DFT results

RbRuCl6 (rubidium ruthenium chloride) [R-3m, rhombohedral] by GW (G0W0 from r2SCAN) -> calculated widest DOS gap near the Fermi level E_F 2.640 eV, calculated highest occupied to lowest unoccupied eigenvalue gap 2.640 eV
portlandite CaH2O2, neutral oxygen interstitial (O(i)), 45-atom cell by HISS -> calculated widest DOS gap near the Fermi level E_F 6.732 eV, calculated highest occupied to lowest unoccupied eigenvalue gap 6.732 eV